First-principles data

Task: estimate the r2SCAN meta-GGA result for cubic Ni₂PtSn (Fm3̄m).
Answer: interband ε2 (0.5 eV) 38, interband ε2 (0.75 eV) 21, interband ε2 (1 eV) 19, interband ε2 (1.25 eV) 16, interband ε2 (1.5 eV) 17 and interband ε2 (2 eV) 14